DFT results

According to r2SCAN+rVV10, Ba4NS in C2/m has a M_tot (monolayer) of 1.69 μB per formula unit, a monolayer thickness t (top to bottom atomic plane) of 3.30 Å, an interlayer d-spacing of the bulk of 7.54 Å and a shortest interlayer contact distance d_min of 4.35 Å.